Within GGA-PBE, La$_{9}$Ni (Cmcm) is found to have a ΔE$_{f}$ of -0.1 eV atom⁻¹.
Within r²SCAN+rVV10, CoNbSe$_{2}$ (P2$_{1}$/c) is found to have a ΔE$_{f}$ of -0.6 eV atom⁻¹.
strontium tellurite (SrTeO$_{3}$) (P2$_{1}$3) was studied in r²SCAN, where its ΔE$_{f}$ equals -2.1 eV atom⁻¹.
Within GGA-PBE, rhombohedral cesium tribromogermanate (R3m) is found to have a ΔE$_{f}$ of -1.1 eV atom⁻¹.
LaIrPtBeSi (P4/nmm) was studied in GGA-PBE, where its ΔE$_{f}$ equals -0.9 eV atom⁻¹.
Within r²SCAN, K$_{4}$Te$_{2}$(CO$_{3}$) (P-3m1) is found to have a ΔE$_{f}$ of -1.5 eV atom⁻¹.
Within GGA-PBE, Y$_{4}$In$_{3}$Sn (Im-3m) is found to have a ΔE$_{f}$ of -0.5 eV atom⁻¹.
MnAs$_{2}$O$_{6}$ (P-31m) was studied in r²SCAN+rVV10, where its ΔE$_{f}$ equals -1.6 eV atom⁻¹.